* Sr2NiZn2P3 in P63/mmc: DFT-r2SCAN magnitude of e²qQ/h at the Zn site 6.34 MHz, Zn NQR frequency ν_NQR (highest line) 1.90 MHz
* LuCa₂SbO₆ in R3̄, no. 148: DFT-r2SCAN magnitude of e²qQ/h at the Lu site 935 MHz, Lu NQR frequency ν_NQR (highest line) 200 MHz, electric field gradient (EFG) Vzz at antimony nuclei -1.16 ×10²¹ V/m², asymmetry parameter η of the Sb EFG tensor 0.00, magnitude of e²qQ/h at the Sb site 15.2 MHz, Sb NQR frequency ν_NQR (highest line) 4.57 MHz
* Bi2Ru2O7 in Fd-3m: DFT-r2SCAN magnitude of e²qQ/h at the Ru site 90.2 MHz, Ru NQR frequency ν_NQR (highest line) 26.9 MHz
* CaLiCs₂Cl₅ in Cmc2₁, no. 36: r²SCAN+rVV10 magnitude of e²qQ/h at the Ca site 1.90 MHz, Ca NQR frequency ν_NQR (highest line) 0.377 MHz